Calculated properties

Task: estimate the rev-vdW-DF2 result for Cu adatom on free-standing 1L 1H-TaS₂ with one V_Ta point defect (transition-state structure for through-plane migration across the sheet).
Answer: sheet deformation energy 0.30 eV

Task: estimate the PBEsol ΔSCF on r2SCAN+rVV10 geometries result for a Si atom (bonded to 2 H and 2 I, and to O of the surface) of intact adsorbed SiH2I2 on Ir(111)-(2×2)-O (θ = 1/4, fcc sites) (adsorption density 0.98 nm⁻²) (remark: not checked against measurements; at best metastable, as a reacted form is lower).
Answer: work-function-corrected Si 2p3/2 BE shift (adsorbate-free surface Φ added) relative to Si coordinated by 2 H and 2 I in gas-phase SiH₂I₂ -1.71 eV

Task: estimate the PBE0-D3(BJ) on r2SCAN+rVV10 geometries result for one Ar atom in regular-density glassy SiO₂ (structure created by bond switching) (at the bottleneck of one simulation cell, within a ring of 12 Si and 12 O, centered 2.53 Å from the nearest atom of the unperturbed glass, shortest contact Ar···O 2.74 Å) (remark: the same calculation in r2SCAN+rVV10 missed its lab check on average over such films; the glass is a bond-switching model).
Answer: permeation barrier (highest point on the lowest-barrier path through the glass, relative to the free gas) 0.43 eV and activation energy for diffusion, from the most stable site to the top of the easiest path through the glass 0.67 eV

Q: What does HSE06 on r2SCAN geometries give for an O atom (bonded to 1 In and 2 Ga; 3.75 Å from the defect) at interstitial H (charge -1; as H on metal; nearest metals In at 1.9 Å, In at 2.0 Å, Zn at 2.8 Å, In at 2.9 Å and Ga at 3.2 Å) in amorphous indium gallium zinc oxide with an atomic ratio of In:Ga:Zn = 1:4:1 (remark: such values missed their lab check; a learned potential made the glass; usually not the lowest form at this charge)?
A: The oxygen-17 quadrupolar coupling C_Q is 5.12 MHz.

Task: estimate the r2SCAN result for an O atom (bonded to 1 In, 2 Ga and 1 Zn at 1.87 to 2.28 Å) in amorphous indium gallium zinc oxide with an atomic ratio of In:Ga:Zn = 1:1:2 (pristine structure from quench run 5) (remark: such values missed their lab check; a learned potential made the glass).
Answer: oxygen-17 quadrupolar coupling C_Q 1.71 MHz and asymmetry parameter η of the electric field gradient tensor 0.83

Task: estimate the r2SCAN result for PtLuAs [P6₃/mmc].
Answer: a 4.234 Å and c 14.892 Å

Q: What does PBEsol give for perovskite (SrTiO₃)_4 containing 1 substitutional Hf at Ti positions ((001)-oriented film under -3% biaxial strain, space group P4, pseudocubic setting with a ≤ b) (remark: the same calculation in PBEsol on the r2SCAN+rVV10 structure missed its lab check; for one orientation of the dopants)?
A: The clamped-ion permittivity ε_∞,a is 5.67, the relative permittivity at optical frequencies for E ∥ b is 5.67 and the optical permittivity ε_∞ along c is 5.31.

Task: estimate the a collision-limit estimate on ωB97M-V//PBE0-D3(BJ) result for the gas-phase reaction SiMe(NMe2)3 → Si(NMe2)3 + Me (remark: not checked against measurements).
Answer: log10 of the upper limit to the high-pressure-limit rate constant (s⁻¹) at 200 °C -24.6, log10 of the upper limit to the high-pressure-limit rate constant (s⁻¹) at 300 °C -17.0 and log10 of the upper limit to the high-pressure-limit rate constant (s⁻¹) at 400 °C -11.6

Task: estimate the optB88-vdW//r2SCAN+rVV10 result for MoO2Cl2 adsorbed on a full inhibitor layer of 1,2-ethanedithiol (bound by ethanedithiol + NH2* → C2H5S2* + NH3; 3.4 per nm²) on non-crystalline Si₃N₄ with 4.3 surface NH₂ and 4.3 surface NH per square nanometer (cell footprint 1.16 nm²) (remark: not checked against measurements; one patch of a glass that a learned potential made; the reference layer relaxed to a lower form; the slab has a lower form).
Answer: molecular E_ads, negative for exothermic adsorption -0.70 eV

Task: estimate the TASK result for a silicon dangling bond with three oxygen back bonds near the interface between SiO₂ and Si(001) (model 4) (in the amorphous SiO₂, 3.3 Å away from interface 1) (remark: one site in one model; one charge is only metastable; the same calculation in HSE06 missed its lab check).
Answer: energy of the 0/-1 charge transition level above the valence-band maximum of silicon 2.04 eV

Q: What does a collision-limit estimate on ωB97M(2)//PBE0-D3(BJ) give for the gas-phase reaction Nb(OEt)5 → Nb(OEt)4 + OEt (remark: not checked against measurements)?
A: The log10 of the upper limit to the high-pressure-limit rate constant (s⁻¹) at 200 °C is -21.8, the log10 of the upper limit to the high-pressure-limit rate constant (s⁻¹) at 300 °C is -14.3 and the log10 of the upper limit to the high-pressure-limit rate constant (s⁻¹) at 400 °C is -9.1.

Q: What does r2SCAN give for an O atom (bonded to 2 Ga and 1 Zn; to 1 In, 1 Ga and 1 Zn without the defect; 3.59 Å from the defect) at an O vacancy (charge 0; the missing O was bonded to 1 In and 2 Ga; nearest metals Ga at 1.9 Å, In at 2.2 Å, Ga at 3.0 Å, In at 3.0 Å and Zn at 3.5 Å) in amorphous InGaZnO4 (remark: such values missed their lab check; a learned potential made the glass; includes a lasting rearrangement of the glass)?
A: The oxygen-17 quadrupolar coupling C_Q is 5.34 MHz and the asymmetry parameter η of the electric field gradient tensor is 0.78.